Computed values

We ran r2SCAN with a full core hole on an O atom (neighbours Ga at 1.89 Å (which has 4 O), Ga at 2.00 Å (3 O), In at 2.16 Å (5 O); 2.86 Å from the defect) at an O vacancy (charge 0; the missing O was bonded to 1 Ga and 2 Zn; nearest metals Ga at 1.4 Å, Zn at 1.6 Å, Zn at 2.4 Å, Zn at 3.2 Å and In at 3.5 Å) in amorphous InGaZnO4 of low density (5.24 g/cm³) (1 eV broadening, energy scale calibrated to ZnO's measured peak) (remark: such values missed their lab check; a learned potential made the glass) and found that its O K-edge XANES onset energy at σ = 0.25 Mb is 531.78 eV, its O K-edge absorption centroid position in the 528–548 eV window is 538.11 eV, its oxygen K-edge absorption peak energy (1st of 3 peaks) is 533.4 eV, its E_peak (O K-edge XAS, 2nd of 3 peaks) is 536.3 eV and its O K-edge XANES peak position (peak 3 of 3) is 538.8 eV.